We ran r2SCAN on TaMnRh2 in P4/mmm and found that its ΔHf is -0.5 eV/atom. When GaRu₂V in #131 is calculated with PET-MAD-S 1.6 (machine-learned potential), the ΔHf is -0.5 eV/atom.